crystal & symmetry & system & method & remark & result \\
\hline
hydroxylated monoclinic ZrO2 (-111) facet with 4.5 μ-OH groups per nm² & - & N atom (bonded to 2 C and Ti, and to Zr of the surface; N-C 1.47 Å, N-Ti 2.00 Å, N-surface Zr 2.44 Å) of intact adsorbed Ti(NMe2)4, 0.75 nm⁻² coverage & HSE06 ΔSCF on r²SCAN+rVV10 geometries & not checked against measurements; a bond of the surface opens & ΔBE(N 1s) vs. N bonded to 2 C and Ti in Ti(NMe2)4(g) 0.07 eV \\
bare Cu(100) & - & N atom (in NH2; bonded to 2 H, and to 2 Cu of the surface) of the adsorbed product of the step NH3 → NH2* + H* (NH3 dissociates at a bond to H), coverage 0.99 per nm² & PBEsol ΔSCF on r²SCAN+rVV10 geometries & not checked against measurements; the product may have lower forms & N 1s BE shift from N with 3 bonded H neighbors in NH3 vapor (WF of the adsorbate-free surface added) -3.17 eV \\
Si3N4 on polar-face GaN & - & N atom (bonded to 3 Si at 1.71 to 1.77 Å; 3.6 Å from the defect's centre; 5.3 Å into the amorphous Si3N4 from the interface at the N face (000-1) of GaN) at an N vacancy (charge +1; 3.7 Å into the amorphous Si3N4 from the interface at the Ga face (0001) of GaN) in a stack & PBEsol ΔSCF on HSE06 geometries & atoms' shifts narrowly missed their lab check; one small model of the interface; includes a wider rearrangement of the stack; a lower structure may be missing; includes this model's interface dipole & ΔBE(N 1s) vs. the interior average of defect-free GaN 0.13 eV; N 1s ΔBE (initial-state part, ref. mean BE inside GaN without the defect) -0.73 eV; core-hole relaxation part of the N 1s chemical shift with respect to the mean line inside the defect-free GaN 0.86 eV \\
bare amorphous Al2O3 & - & N atom (bonded to 3 H, and to Al of the surface) of intact adsorbed NH3, coverage 0.90 per nm² & r²SCAN ΔSCF on r²SCAN+rVV10 geometries & not checked against measurements; one small patch, and a learned potential made the glass & ΔBE(N 1s) vs. gas-phase NH3 (reference N bonded to 3 H) 2.19 eV; N 1s initial-state shift vs. N bound to 3 H in NH3(g) 3.33 eV; screening term in ΔEB(N 1s) relative to N bound to 3 H in NH3(g) -1.14 eV \\
beta-silicon nitride & P6_3/m, no. 176 & Hf_Si-P_Si associate, charge -3, atom: N with 2 Si at 1.72 to 1.77 Å, 1 P at 1.83 Å and 1 Hf at 2.37 Å, 1.8 Å from the defect & r²SCAN ΔSCF & such values missed their lab check & N 1s XPS chemical shift vs. the equivalent site in the defect-free crystal -1.03 eV; N 1s core-level binding energy shift relative to the average over N sites in the perfect crystal -0.93 eV; initial-state N 1s binding-energy shift with respect to the corresponding site in the pristine crystal -0.61 eV; final-state contribution to the N 1s core-level shift relative to the same site in the perfect crystal -0.42 eV \\
Si3N4 on polar-face Al0.25Ga0.75N & - & N atom (bonded to 1 N at 1.53 Å and 2 Si at 1.81 to 1.86 Å; 0.0 Å from the defect's centre; 3.4 Å into the amorphous Si3N4 from the interface at the N face (000-1) of Al0.25Ga0.75N) at an N dangling bond (backed by two Si) (charge +1; 3.4 Å into the amorphous Si3N4 from the interface at the N face (000-1) of Al0.25Ga0.75N) in a stack & PBEsol ΔSCF on HSE06 geometries & atoms' shifts narrowly missed their lab check; one small model of the interface; the defect has rebonded away from its first site; includes this model's interface dipole & ΔBE(N 1s) vs. the interior average of defect-free Al0.25Ga0.75N 1.86 eV; N 1s ΔBE (initial-state part, ref. mean BE inside Al0.25Ga0.75N without the defect) 1.62 eV; core-hole relaxation part of the N 1s chemical shift with respect to the mean line inside the defect-free Al0.25Ga0.75N 0.24 eV \\
Ge(100)-p(2×2) (clean, buckled dimers) & - & N atom (in C9H17N2Zr; bonded to 2 C and Zr, and to Ge of the surface) of the adsorbed product of the step ZrCp(NMe2)3 → Zr(C5H5)(NMe2)2* + NMe2*, 0.78 nm⁻² coverage & HSE06 ΔSCF on r²SCAN+rVV10 geometries & not checked against measurements; the product may have lower forms & N 1s core-level binding-energy shift relative to N bonded to 2 C and Zr in gaseous ZrCp(NMe2)3, averaged over 3 such atoms 1.01 eV \\
wurtzite gallium nitride & P6_3mc, no. 186 & Mg_Ga-F_i associate, charge 0, atom: N with 1 F at 1.51 Å and 3 Ga at 1.96 to 2.01 Å, 1.5 Å from the defect & r²SCAN ΔSCF & such values missed their lab check; less sure, as charge may have moved towards the hole & N 1s core-level shift relative to the perfect crystal 2.18 eV; core-hole screening component of the nitrogen 1s XPS chemical shift vs. the defect-free crystal -0.09 eV \\
SiO2 (nitrided) on SiC (4H polytype, polar planes) & - & N atom (bonded to 4 Si at 1.80 to 1.92 Å; 4.2 Å from the defect's centre; 1.0 Å into the amorphous SiO2 from the interface at the Si face (0001) of 4H-SiC) at an O vacancy (charge +2; 3.9 Å into the amorphous SiO2 from the interface at the Si face (0001) of 4H-SiC) in a stack & r²SCAN ΔSCF on HSE06 geometries & atoms' shifts narrowly missed their lab check; one small model of the interface; not converged with the cell's size & N 1s BE shift vs. the same atom without the defect 2.34 eV \\
SiO2 on Si3N4 & - & N atom (bonded to 3 Si at 1.66 to 1.93 Å; 3.6 Å from the defect's centre; 4.0 Å into the amorphous Si3N4 from the other interface) at a Si dangling bond (backed by three N) with Sb in place of the Si (charge -2; 6.5 Å into the amorphous Si3N4 from the interface) in a stack & PBEsol ΔSCF on HSE06 geometries & atoms' shifts narrowly missed their lab check; one small model of the interface; the defect has rebonded away from its first site & N 1s BE shift vs. the same atom without the defect -2.47 eV; N 1s chemical shift due to initial-state effects, relative to the same atom in the defect-free system -2.41 eV; final-state component of the N 1s CLS vs. the same atom in the defect-free cell -0.06 eV \\
bare (0001)-oriented cobalt surface & - & N atom (bonded to 2 C) of intact adsorbed 1,2,4-triazole, 1.19 nm⁻² coverage & r²SCAN ΔSCF on r²SCAN+rVV10 geometries & not checked against measurements; a charge-transfer final state, so the main line may lie higher & core-level N 1s binding-energy shift (relative to N bonded to 2 C in gaseous triazole, after adding the adsorbate-free surface's work function) -0.85 eV; final-state (screening) part of the N 1s shift (relative to N bonded to 2 C in gaseous triazole, after adding the adsorbate-free surface's work function) -2.31 eV \\
half-monolayer (2×1) phase of O in triply coordinated sites on Mo(110) & - & N atom (in C6H14N; bonded to 2 C, and to 2 Mo of the surface) of the adsorbed product of the step SiH3(NiPr2) → SiH3* + NiPr2*, 0.89 nm⁻² coverage & RPBE ΔSCF on r²SCAN+rVV10 geometries & not checked against measurements; the product may have lower forms & vacuum-referenced N 1s BE shift (adsorbate-free substrate's work function added) from the gas-phase SiH3(NiPr2) value for N with bonds to 2 C and Si -0.87 eV \\